Computed values

gaseous HCOF, name: formyl fluoride by binary-encounter-Bethe (BEB) theory on G0W0 levels//ωB97X-D3(BJ) (remark: not checked against measurements) → total electron-impact ionization cross section at 200 eV 4.04 Å², total electron-impact ionization cross section at 500 eV 2.61 Å², total electron-impact ionization cross section at 1000 eV 1.65 Å²
gaseous GaCl2(OH), name: dichloro(hydroxo)gallium by binary-encounter-Bethe (BEB) theory on G0W0 levels//ωB97X-D3(BJ) (remark: not checked against measurements) → total electron-impact ionization cross section at 200 eV 8.82 Å², total electron-impact ionization cross section at 500 eV 5.49 Å², total electron-impact ionization cross section at 1000 eV 3.44 Å²